We ran r²SCAN+rVV10 on monoclinic BaPd2Sb2 in P21/m, no. 11 and found that its intraband plasma frequency is 3.89 eV, its root-mean-square Fermi velocity is 5.28 ×10⁵ m/s, its ρ·λ is 19.0 ×10⁻¹⁶ Ω m², its minimum plasma energy ħω_p is 1.85 eV, its Drude plasma energy (maximum over directions) is 4.60 eV and its product of resistivity and electron mean free path along the most favourable axis is 14.0 ×10⁻¹⁶ Ω m².
When monoclinic FeVO3 in P21/c, no. 14 is calculated with r²SCAN+U, the θCW is -112 K.
When Pb4BiO4(PO4) in P-1 is calculated with r²SCAN+rVV10, the number of electrons in occupied 6s states per Pb atom is 1.7, the mean energy of the filled lead 6s states measured from the valence band edge is -5.61 eV, the number of electrons in occupied 6p states per Pb atom is 1.1, the mean energy of the filled lead 6p states measured from the valence band edge is -2.76 eV, the number of electrons in occupied 6s states per Bi atom is 1.7 and the mean energy of the filled bismuth 6s states measured from the valence band edge is -8.31 eV.
When the Mössbauer signal from 237Np nuclei in monoclinic Na2NpSnO6 in P21/c, no. 14 is calculated with r²SCAN, the δIS (Np, rel. to NpAl2) is -62 mm/s.